We ran r2SCAN linear response, Monte Carlo on Ba2CrO6Ru (P63mc, No. 186) (transition: Curie) and found that its linear-response Curie temperature T_C is 604 K.
We ran PBE linear response, Monte Carlo on Cu3Au-type MnNi3 (transition: Curie) and found that its linear-response Curie temperature T_C is 882 K. Measurements on it find a Curie temperature of 750 K (Cu3Au type, ordered state).
We ran r2SCAN linear response, Monte Carlo on F6FePdRb (F-43m, No. 216) and found that its linear-response Curie temperature T_C is 551 K.
We ran r2SCAN linear response, Monte Carlo on BiCr2CuO6 (Imm2, No. 44) (transition: Curie) and found that its linear-response Curie temperature T_C is 405 K.
When L10 FeNi (P4/mmm) (transition: Curie) is calculated with PBE linear response, Monte Carlo, the linear-response Curie temperature T_C is 1125 K. In the lab, FeNi (Fm-3m) shows a Curie temperature of 500 °C (nominal composition, typical value).
When Cr5S8V (F-43m, No. 216) (transition: Curie) is calculated with r2SCAN linear response, Monte Carlo, the linear-response Curie temperature T_C is 604 K.
When MnNi4Al (Cmcm) (transition: Curie) is calculated with PBE linear response, Monte Carlo, the linear-response Curie temperature T_C is 565 K.
We ran PBE linear response, Monte Carlo on beta-BMn (transition: Curie) and found that its linear-response Curie temperature T_C is 809 K. Measurements on it find a Curie temperature of 578 K.